First-principles data

Calculations on Br1 Cl1 Co2 Se2 in P$\bar{1}$ with LDA (remark: doubtful: it includes the strain energy of another functional's geometry) yield an alloy formation enthalpy from the C2/m parent compounds CoSeBr and CoSeCl of 1.476 meV atom⁻¹.

With LDA, we obtain for Br3 Cl1 Co4 Se4 in P1 (remark: doubtful: it includes the strain energy of another functional's geometry) an alloy formation enthalpy from the C2/m parent compounds CoSeBr and CoSeCl of 2.694 meV atom⁻¹.